Simulation summary

| Crystal | Functional | Remark | Diffusion barrier of the S interstitial or interstitialcy along [1$\bar{4}$0] [eV] |
|---|---|---|---|
| S diffusion along the Σ17 (410)[001] symmetric tilt grain boundary in fcc Cu | RPBE | the same calculation in r2SCAN missed its lab check; may depend on the cell's width | 1.03 |